{"formula": "Sc4COCl4", "case": "sheet, both in-plane lattice constants changed by +0.75%", "xc": "PBEsol", "density of states within about 0.2 eV of the Fermi level [states/eV per atom]": 0.305, "energy relative to the unstrained cell [meV/atom]": 0.948, "mean in-plane stress, positive in tension [N/m]": 1.238}
{"formula": "TiSiO4", "sg": "F-43m", "xc": "LDA", "highest zone-centre vibration of the computed cell [cm⁻¹]": 1163}
{"formula": "pyrochlore Lu2Zr2O7", "sg": "Fd-3m", "xc": "r²SCAN+D3(BJ)-ATM", "volume [Å³ per atom]": 12.7}
{"formula": "RhGe", "sg": "Pm-3m", "xc": "r2SCAN", "density of states within about 0.2 eV of the Fermi level [states/eV per atom]": 1.082}